We ran r2SCANh on ZnBe₄(CN₂)₅ (C2) and found that its ΔEf is -0.46 eV/atom.
We ran r2SCAN meta-GGA on BaWO3F2 (P21/c) and found that its ΔEf is -3.10 eV/atom.
When Li₂Ca₂Sc₃Ni₄Zn₃Sb₇ (I-4m2) is calculated with HSE06 hybrid DFT, the ΔEf is -0.75 eV/atom.
When Li3MoO4 (Pc) is calculated with r2SCAN+U, the ΔEf is -2.20 eV/atom.
We ran r2SCAN meta-GGA on Rb₆CaF₈ (Fm-3m) and found that its ΔEf is -3.14 eV/atom.
We ran r2SCAN meta-GGA on Ta₄Ag₇Al₂₉ (P4/mmm) and found that its ΔEf is -0.04 eV/atom.
We ran r2SCAN meta-GGA on Lu₃Sc₄MgIr₈ (Pm-3m) and found that its ΔEf is -0.99 eV/atom.
We ran r2SCAN meta-GGA on LaAsO (Cmcm) and found that its ΔEf is -2.53 eV/atom.